Computed values

ScO2 in C2/m, +3% uniaxial strain along [100], other dimensions held by BLYP => lowest Γ-point phonon frequency excluding acoustic modes (imaginary reported as negative) 182.0 cm-1
Ti6CN5 in P-6m2 by r2SCAN => enthalpy of formation -1.38 eV per atom
ordered Sc0.25Ga0.25Al0.5N in #65 by r2SCAN (remark: without LO-TO splitting) => highest Γ-point phonon frequency 761 cm-1
TaZn3 in P4/mmm by LDA (remark: without LO-TO splitting) => highest Γ-point phonon frequency 240 cm-1